{"formula": "ordered AgIn₀.₅Al₀.₅O₂", "sg": "P3̄m1, no. 164", "case": "temperature: 300, carriers: electrons, doping: 19", "xc": "DFT-r2SCAN", "effective PO phonon energy ħω_PO [meV]": 61, "longitudinal modulus CL as entered in AMSET [GPa]": 197}
{"formula": "MgAg6Sn", "sg": "P4/mmm", "xc": "r²SCAN+rVV10", "formation energy [eV per atom]": -0.04}